Calculated properties

BLYP predicts that a Cu atom occupying a Zn lattice site in orthorhombic Mg2S2SeZn in Cmc2_1, orthorhombic (sublattice concentration 1/8) has a total magnetic moment per cell of 1 μ_B and a maximum site-projected spin moment of 0.367 μ_B.
GGA-PBEsol gives SrIrZn2 in P63/mmc an electronic density of states near the Fermi level (within about 0.4 eV) of 0.523 states/eV per atom.
r2SCAN-L predicts that Y2Ga2Se in R-3m has a computed energy band gap of 0.0 eV.
PET-OMAD-S (machine-learned potential) gives Y5Zn in P4/mmm a lowest zone-center optical phonon frequency (negative if imaginary) of 61.38 cm^-1.
rMS-RPBEl gives trigonal Ag5Al6AuSc6 in P3, trigonal a computed energy band gap of 0.0 eV.
HSE predicts that the (110) monoclinic C2Nb2Ti surface in C2/c, monoclinic (thickness t = 13.3 Å) (remark: doubtful: it includes the strain energy of another functional's geometry) has a surface formation energy of 3.3 J m⁻².
r²SCAN predicts that Fe substituting for Rh in Rh3Pt in Pm-3m (1 in 24) (remark: doubtful) has a total magnetic moment per cell of 1.36 μ_B.
LDA predicts that a Mn atom occupying a Cu lattice site in cubic Au3Cu in Pm-3m, cubic (25% Mn-doped) has an electronic density of states near the Fermi level (within about 0.4 eV) of 0.374 states/eV per atom, a spin polarization near EF of -26.87 %, a total magnetic moment per cell of 4.551 μ_B and a maximum site-projected spin moment of 3.905 μ_B.
r²SCAN gives an Al atom occupying a Pb lattice site in trigonal Cl6CsInPb in P312, trigonal (sublattice concentration 1/6) (remark: doubtful: it includes the strain energy of another functional's geometry) a substitution energy of 0.2 eV.
HSE predicts that a neutral C vacancy (next to 2 Mo, 3 Ti and 1 W) in monoclinic C6Mo2Ti3W in C2/m, monoclinic (36 atoms per supercell, pure elements as reference) (remark: doubtful: it includes the strain energy of another functional's geometry) has a formation enthalpy of -0.3 eV.
r²SCAN predicts that the (100) orthorhombic CoIn2 surface in Fddd, orthorhombic (thickness t = 6.4 Å) has an avg. NN distance rNN of 2.610 Å, a slab thickness between the outermost nuclei of 5.566 Å and a min. internuclear distance of 2.466 Å.
PET-OMAD-S (machine-learned potential) gives monoclinic InO4W in P2_1/c, monoclinic a bulk modulus B of 178 GPa.